Crystal  Space group  Method  Result
Y4Po3Te  Pm-3m  PBEsol  density of states within about 0.4 eV of the Fermi level 0.601 states/eV per atom; highest zone-centre vibration of the computed cell 160.1 cm⁻¹
In2Au3Pd2Ni2  No. 8  AM05  density of states within about 0.4 eV of the Fermi level 0.587 states/eV per atom